DFT results

H–Si(100)(2×1) with one Si–H bond per dimer atom, surface Si atom (bonded to H and 2 Si, and to Sn of the adsorbate; level with the adsorbate-free surface's top heavy atom) beside reacted SnCl4 (split into Cl3Sn (on Si) and Cl (on Si)), coverage 0.85 per nm²; HSE06 ΔSCF on r2SCAN+rVV10 geometries (remark: its lab check passed, but had no case like this; other products may be lower); Si 2p3/2 binding energy (referenced to the vacuum level of the adsorbate-free surface, calibrated to one measured line) 104.49 eV; silicon 2p3/2 core-electron binding energy shift (ΔCEBE) from the same level in the substrate 0.58 eV
a-SiO₂ with OH coverage of 4.1 nm⁻², Si atom (in C2H7OSi; bonded to O and 2 C, and to O of the surface) of the adsorbed product of the step O-SiMe2(NMe2)* + H2O → O-SiMe2(OH)* + HNMe2 (earlier: SiMe2(NMe2)2 binds at O-H and loses NMe2 as HNMe2), coverage 0.69 per nm²; r2SCAN ΔSCF on r2SCAN+rVV10 geometries (remark: its lab check passed, but had no case like this; one small patch, and a learned potential made the glass; the surface is metastable, as it has a lower form; the product may have lower forms); Si 2p3/2 binding energy (referenced to the vacuum level of the adsorbate-free surface, calibrated to one measured line) 107.42 eV; silicon 2p3/2 core-electron binding energy shift (ΔCEBE) from the same level in the substrate -1.44 eV; initial-state part of BE(Si 2p3/2) − BE(substrate Si 2p3/2) -1.47 eV; core-hole screening contribution to the Si 2p3/2 BE shift relative to the substrate signal 0.03 eV
bare (010) surface of NiSi (space group Pnma, b < a and b < c), surface Si atom (bonded to 4 Ni and Si, and to W of the adsorbate; 0.1 Å above the adsorbate-free surface's top heavy atom) beside reacted WF6 (split into F5W (on Si) and F (on Si)), coverage 0.89 per nm²; r2SCAN ΔSCF on r2SCAN+rVV10 geometries (remark: its lab check passed, but had no case like this; the thin slab distorts; the surface is metastable, as it has a lower form; other products may be lower); Si 2p3/2 core-electron binding energy (CEBE) from EF on a scale anchored to one measured line 98.93 eV; silicon 2p3/2 core-electron binding energy shift (ΔCEBE) from the same level in the substrate -0.63 eV; initial-state part of BE(Si 2p3/2) − BE(substrate Si 2p3/2) -0.65 eV; core-hole screening contribution to the Si 2p3/2 BE shift relative to the substrate signal 0.02 eV